Simulation summary

LaNiPb3 (space group Cmmm) | r2SCAN | density: 10.11 g/cm³ | energy above competing phases: 98 meV/atom | cohesive energy: 3.75 eV/atom | states at Fermi level: 0.38 per eV per atom
rubidium dititanate (Rb₂Ti₂O₅) (space group C2/m) | r2SCAN | density: 3.85 g/cm³ | energy above competing phases: -12 meV/atom | cohesive energy: 5.69 eV/atom
FePd₁₃ (space group C2/m) | r2SCAN | density: 11.22 g/cm³ | energy above competing phases: 100 meV/atom | cohesive energy: 4.10 eV/atom | states at Fermi level: 1.00 per eV per atom
MgB₂C₂ (space group P3̄1m) | PBEsol | density: 2.47 g/cm³ | energy above competing phases: 60 meV/atom
AlTi₂Se₄ (space group C2/m) | r2SCAN+rVV10 | density: 5.33 g/cm³ | energy above competing phases: 63 meV/atom | cohesive energy: 4.65 eV/atom | states at Fermi level: 0.31 per eV per atom
Mg2ThO4 (space group P4/nmm) | r2SCAN+U | density: 6.71 g/cm³ | energy above competing phases: 144 meV/atom
Th3PaC4 (space group R-3m) | r2SCAN+rVV10 | density: 10.96 g/cm³ | energy above competing phases: -3 meV/atom | cohesive energy: 7.57 eV/atom | states at Fermi level: 0.34 per eV per atom
Li2ZrN2 (space group P-3m1) | r2SCAN | density: 4.37 g/cm³ | energy above competing phases: -113 meV/atom | cohesive energy: 4.99 eV/atom
Pt₂CuAl (space group I4/mmm) | r2SCAN+rVV10 | density: 14.65 g/cm³ | energy above competing phases: -52 meV/atom | cohesive energy: 5.78 eV/atom | states at Fermi level: 0.23 per eV per atom
Pa₅N₇Te₃ (space group P4/nmm) | r2SCAN | density: 9.62 g/cm³ | energy above competing phases: -3 meV/atom | cohesive energy: 6.54 eV/atom | states at Fermi level: 0.12 per eV per atom
Y₄PdGa₁₂ (space group Im3̄m) | r2SCAN | density: 6.83 g/cm³ | energy above competing phases: -2 meV/atom | cohesive energy: 3.86 eV/atom | states at Fermi level: 0.19 per eV per atom
Ta2AlB2 (space group Pmmn) | r2SCAN | density: 11.42 g/cm³ | energy above competing phases: 34 meV/atom | cohesive energy: 7.03 eV/atom | states at Fermi level: 0.24 per eV per atom
Sr3SnNb8O24 (space group P-1) | r2SCAN | density: 5.24 g/cm³ | energy above competing phases: 16 meV/atom | cohesive energy: 6.54 eV/atom
Sr₄ThCO₄ (space group I4/mmm) | r2SCAN+rVV10 | density: 6.24 g/cm³ | cohesive energy: 5.79 eV/atom | states at Fermi level: 0.145 per eV per atom
Bi₁₄WO₂₄ (space group P1) | r2SCAN | density: 8.70 g/cm³ | energy above competing phases: 5 meV/atom | cohesive energy: 4.18 eV/atom
Y3Ga3Ti2O12 (space group Ia-3d) | r2SCAN | density: 5.33 g/cm³ | energy above competing phases: 62 meV/atom | cohesive energy: 6.28 eV/atom